{"compound": "In3PSb2", "space_group": "No. 119", "method": "r²SCAN", "formation energy [eV/atom]": -0.2}